Ir2Os4Hf3Sc3 (P-3m1, #164); DFT-r2SCAN; volume per atom 16.8 A^3/atom
W3Nb2Ti2Si4N13 (P3m1, #156); DFT-PBEsol; volume per atom 10.5 A^3/atom
Ba2LaAs2Cl (Pmmn); DFT-HSE06; volume per atom 34.1 A^3/atom
Nb13Ge3 (Fm-3, #202), (2 1 1)-oriented surface; DFT-r2SCAN; E_vac − EF 3.83 eV
LaSi2 (P6/mmm), spin-orbit: if heavy; isotropic Eliashberg theory in r2SCAN; isotropic Migdal–Eliashberg critical temperature 12.7 K [expt.: LaSi2 (C_c): superconducting temperature = 2.3 K]
V2Cr3TlS8 (Cm, #8); DFT-r2SCAN; volume per atom 18.5 A^3/atom
CaCu5-type Cu5Y (P6/mmm, #191); DFT-r2SCAN; net spin moment 0.00 Bohr magnetons per atom
AgCaI3 (R-3, #148), (10-17)-oriented surface; DFT-r2SCAN; surface energy per unit area 0.08 J/m²